DFT results

Within r2SCAN+rVV10, a single Ru adatom on Mo(1 ML, pseudomorphic)/Ta(110) (remark: the added element's arrangement is assumed) is found to have a minimum adatom–Mo distance in the ground-state adsorption geometry of 2.37 Å, an adsorption height at the most stable site, measured from the clean surface's topmost atom of 1.18 Å, a q_Bader at the most stable adsorption site of -0.79 e and an absolute value of the Hirshfeld-projected spin moment on the adatom, most stable site of 0.00 μ_B.

the surface reaction RhCl(CO)2(ads) + O(ads) → RhCl(CO)(ads) + CO2(ads) on Rh(111) was studied in rev-vdW-DF2 (remark: the saddle is only one stage's, and another may be higher; a lower path, on which other bonds change too, may exist; DFT didn't follow the whole path), where its stretched Rh-C bond length in the TS geometry (bond breaking) equals 2.06 Å, its TS C···O distance (bond formation) equals 1.73 Å, its ν‡ (magnitude of the imaginary frequency, fixed slab) equals 361 cm⁻¹, its net charge on the adsorbate at the saddle point (Bader partitioning) equals -0.87 e and its zero-point energy correction to the forward activation energy equals -0.03 eV.

Within DLPNO-CCSD(T)/CBS//B3LYP-D4 plus ωB97M-V/SMD solvation, aqueous-phase Si–H scission of Si(OH)3-H by HF (3 extra explicit H2O, [etchant] = 1 M, associative pathway) (remark: this method missed its lab check; the change with temperature is unreliable) is found to have a log10 of the reaction rate per bond in 1/s from the Eyring equation at 80 °C with 1 M etchant of 0.0.

Within DFT (PBEsol), interstitial C at the asymmetric 40.5° grain boundary (5 -14 3)/(-5 -13 6) (Σ23) in bcc Mo (site ranked 78 of 82 from the most stable by a learned potential, 0.66 solute atoms per nm²) (remark: not checked against measurements) is found to have a segregation energy vs. lowest-energy bulk site in Mo (E_seg < 0: bound) of -0.14 eV.

Trichloro(cyclopentadienyl)hafnium adsorbed on a full inhibitor layer of bis(dimethylamino)dimethylsilane (bound by SiMe2(NMe2)2 + H* → SiC4H12N* + C2H7N; 1.7 per nm²), less one molecule per cell, on amorphous HfO2 with 6.7 OH per nm² (1.19 nm² cell) was studied in rev-vdW-DF2//r2SCAN+rVV10 (remark: not checked against measurements; includes a rearrangement of the surface; one patch of a glass that a learned potential made), where its molecular adsorption energy (negative if bound) equals -0.98 eV.

Within r2SCAN+rVV10, the reaction [C2H5O]* + Ru(EtCp)2 → EtCp* + [C2H5O]Ru(EtCp) (Ru(EtCp)2 = bis(ethylcyclopentadienyl)ruthenium) at a full inhibitor layer of ethanol (bound by EtOH → C2H5O* + ½ H2; 6.7 per nm²), less one molecule per cell, on TiN(100) (clean surface) (1.78 nm² periodic slab model) (remark: not checked against measurements; a lower path may exist; from a constrained structure, not a true saddle; its electronic state is in doubt) is found to have an activation energy E_a referenced to the adsorbed state of 5.89 eV.

CH3N(CH3)CHCH2 adsorbed on Al/Ni-terminated NiAl(110) was studied in rev-vdW-DF2 (remark: this method missed its lab check), where its E_ad (negative = bound) equals -0.94 eV and its formation energy taking CH4(g), NH3(g) and H2(g) as reference states equals 3.48 eV.

Within r2SCAN meta-GGA, the •Si≡C3 defect near the interface of SiO2 on polar-face 4H-SiC in model 2 (0.7 Å into the 4H-SiC from interface 1, the Si face, (0001), of 4H-SiC against SiO2, total charge 0, reaction: Si• + H2 → Si-H + H) (remark: one path at one site in one model; the same calculation in HSE06 missed its lab check) is found to have a forward barrier height of 0.58 eV.